Simulation summary

Task: estimate the PET-OMat-S+D3(BJ) (machine-learned potential) result for SnSSe (space group P3m1) (P3m1-type order, 10% pairs of dissimilar atoms).
Answer: energy relative to the P3m1 order with 20% unlike pairs -0.724 meV/atom